Simulation summary

| Crystal | Symmetry | System | Method | Remark | Result | expt. |
|---|---|---|---|---|---|---|
| BiSb₃S₆ | - | atomically thin sheet, same cell size and shape as BiSb₃Se₆ | r2SCAN+rVV10 | doubtful | electron affinity (EA) 5.44 eV | - |
| SnRuSr₂O₆ | P4/mmm | external pressure of 8 GPa | vdW-DF-cx | not the ground state | electronic density of states near the Fermi level (within about 0.2 eV) 0.421 states/eV per atom | - |
| ordered MgS₀.₅Te₀.₅ | P6₃mc | - | PBEsol | without LO-TO splitting | highest Γ-point phonon frequency 381 cm^-1 | - |
| CrNbO₄ (chromium orthoniobate) | Cmcm | - | PBE | - | electron effective mass m* 0.87 m₀ | - |
| Mn₃YLiO₈ | P3m1 | - | r2SCAN | - | magnetic moment 0.69 μB/atom | - |
| CrYB₃C | Pbam | - | PBE | - | volume 9.3 Å^3/atom | - |
| Ta4Nb2N3 | Cm | - | PET-OMat-S (machine-learned potential) | - | E_form -0.92 eV per atom | - |
| RuTiW₂O₈ | Pm | (001)-plane biaxial strain: +0.5% | r2SCAN | - | electronic density of states near the Fermi level (within about 0.4 eV) 0.373 states/eV per atom | - |
| RhPt | P4/mmm | -1.6% biaxial strain in the (110) plane | optB88-vdW | - | electronic density of states near the Fermi level (within about 0.2 eV) 1.831 states/eV per atom; E_strain 7.064 meV atom⁻¹; average in-plane normal stress (+ tensile, − compressive) -5.558 GPa | - |
| demicheleite-(Cl) (BiSCl) | Pnma | -4.5% uniaxial strain along [010], other dimensions held | PBEsol+D3(BJ) | - | electron effective mass m* 0.79 m₀ | - |
| ordered In₀.₅Al₀.₅As | P6̄m2 | - | PW91 | - | volume 26.1 Å^3/atom | - |
| α-Ti | P63/mmc | +2.25% uniaxial strain along [0001] | PBEsol | - | average strain perpendicular to the loading direction -0.657 % | - |
| TiYO₃ | Pm3̄m | same cell size and shape as YAlO₃ | SCAN | - | electronic density of states near the Fermi level (within about 0.2 eV) 0.304 states/eV per atom | - |
| SrCu4As2 | R-3m | -3% biaxial strain in the (0001) plane | r2SCAN | - | computed band gap 0.00 eV | - |
| ordered MgSn₀.₅Si₀.₅P₂ | C2 | - | PBEsol | - | computed band gap 1.55 eV | - |
| BaAl2ZrO6 | P4/mmm | - | HSE03 | - | computed minimum direct band gap 3.289 eV | - |
| Cu₂Ag₃Co | P4mm | external pressure of 1.5 GPa | PBE | - | a-axis length 2.795 Å; lattice constant c 11.19 Å; crystal density 9.686 g/cm^3; average distance from each atom to its closest neighbor 2.622 Å | - |
| CuPt-type In₀.₅Ga₀.₅P | - | +3% (0001) biaxial strain, out-of-plane dimension fixed | LDA | - | electron effective mass m* 0.06 m₀ | In0.5Ga0.5P (partially ordered, R3m): electron mass 0.08 m_e (film, from linear shift of interface free-electron to acceptor line in GaAs/In0.5Ga0.5P heterostructure, magneto-photoluminescence) |
| Bi₂Ca₂Se₅ | P3̄m1 | - | LDA | - | E_form -1.13 eV per atom | - |
| ScSnSbS₄ | I4̄m2 | - | PBE | - | E_form -0.77 eV per atom | - |
| FeRuV₂ | P4/mmm | (100)-plane biaxial strain: +0.8% | PBEsol | - | lattice constant c 5.822 Å; crystal density 8.644 g/cm^3; average distance from each atom to its closest neighbor 2.504 Å; minimum first-shell distance around Fe 2.480 Å; longest Fe–neighbour distance in the first coordination sphere 2.480 Å; strain component in the direction normal to (100) -0.848 % | - |
| Cu₂Li | I4/mmm | - | vdW-DF-C09 | - | E_form 0.07 eV per atom | - |
| cubic lanthanum aluminium oxide | Pm3̄m | - | HSE06@PBE | - | computed band gap 5.17 eV | LaAlO3 (perovskite, R-3c): band gap 5.6 eV |
| half-Heusler yttrium platinum antimonide | - | (001)-plane biaxial strain: +1% | PET-OMat-S (machine-learned potential) | - | E_strain 2.551 meV atom⁻¹; average in-plane normal stress (+ tensile, − compressive) 1.665 GPa | - |